Within r2SCAN+rVV10, against HSE06's band edges, an interstitial H atom in K₃SbO in Cm is found to have a donor ionization energy of 1.00 eV, an acceptor ionization energy of 0.66 eV, a deepest defect level measured from the nearest band edge of 0.66 eV and an E_f(H_i⁺, E_F = E_VBM) of 0.37 eV.
Within r2SCAN, against HSE06's band edges, an interstitial K atom in neodymium aluminate in R3̄c (remark: 4f levels left out) is found to have a donor ionization energy of 1.30 eV and a deepest defect level measured from the nearest band edge of 1.30 eV.
An interstitial H atom in HgBe₃Te₄ in P4̄3m was studied in r2SCAN+rVV10, against HSE06's band edges, where its donor ionization energy equals 1.12 eV, its acceptor ionization energy equals 0.60 eV, its deepest defect level measured from the nearest band edge equals 0.60 eV and its E_f(H_i⁺, E_F = E_VBM) equals 1.43 eV.
A Cu dopant on a Mg site in ordered Mg₀.₆Zn₀.₄O in I4/mmm was studied in r2SCAN, against HSE06's band edges, where its donor ionization energy equals 2.71 eV, its acceptor ionization energy equals 2.88 eV and its depth of the deepest Cu level equals 1.29 eV.
Interstitial H in AlSb in F-43m was studied in r2SCAN+rVV10, against HSE06's band edges, where its donor ionization energy equals 1.16 eV, its acceptor ionization energy equals 0.60 eV, its deepest defect level measured from the nearest band edge equals 0.60 eV and its E_f(H_i⁺, E_F = E_VBM) equals 1.33 eV.
Within r2SCAN+rVV10, against HSE06's band edges, an interstitial H atom in cubic antiperovskite Mg₃SbN is found to have a donor ionization energy of 0.21 eV, an acceptor ionization energy of 1.22 eV, a deepest defect level measured from the nearest band edge of 0.21 eV and an E_f(H_i⁺, E_F = E_VBM) of 0.81 eV.
Within r2SCAN+rVV10, against HSE06's band edges, Sb on I's site in Mg2InGaI6 in P21/m is found to have a donor ionization energy of 2.08 eV, an acceptor ionization energy of 1.17 eV and a deepest defect level measured from the nearest band edge of 1.17 eV.
N on O's site in LaSbO3 in Pnma was studied in r2SCAN, against HSE06's band edges, where its donor ionization energy equals 2.28 eV, its acceptor ionization energy equals 1.09 eV and its deepest defect level measured from the nearest band edge equals 1.09 eV.
An interstitial H atom in BaGaI₃ in Pnma was studied in r2SCAN, against HSE06's band edges, where its donor ionization energy equals 1.86 eV, its acceptor ionization energy equals 0.58 eV, its deepest defect level measured from the nearest band edge equals 0.58 eV and its E_f(H_i⁺, E_F = E_VBM) equals 0.97 eV.
A Sb dopant on a Se site in SrSnSe₂ in Fd3̄m was studied in r2SCAN+rVV10, against HSE06's band edges, where its donor ionization energy equals 1.72 eV, its Sb acceptor binding energy measured from the VBM equals 0.45 eV and its deepest defect level measured from the nearest band edge equals 0.45 eV.
Within r2SCAN, against HSE06's band edges, a K dopant on a Sr site in SrB₂S₄ in Cccm is found to have a donor ionization energy of 2.82 eV, an acceptor ionization energy of 0.65 eV and a deepest defect level measured from the nearest band edge of 0.65 eV.
Within r2SCAN+rVV10, against HSE06's band edges, interstitial H in CuAu2TaTe4 in P-42m is found to have a donor ionization energy of 1.23 eV, an acceptor ionization energy of 0.37 eV, a deepest defect level measured from the nearest band edge of 0.37 eV and an E_f(H_i⁺, E_F = E_VBM) of 1.62 eV.